DFT results

* vacuum-separated Hf₀.₅Zr₀.₅O₂ (110) slab containing 8 cation layers and constructed from the monoclinic structure (space group P21/c), cations ordered in alternating Hf and Zr planes, 4 H₂O per surface, in-plane cell area 38 Å²: r2SCAN+rVV10 (remark: not checked against measurements; some molecules are loosely bound and turn easily; sensitive to the arrangement of H) average bond length of OH bonded to 3 cations on the surface with the higher vacuum level 2.26 Å, average Bader charge of OH bridging 3 cations on the termination with the higher vacuum level -0.70 e, mean Bader charge of H2O bound to no cations (at the face with the higher vacuum level) 0.00 e, average bond length of H₂O bonded to 1 cation on the surface with the higher vacuum level 2.23 Å, average net Bader charge of H₂O with 1 cation neighbor at the higher-vacuum-level surface -0.01 e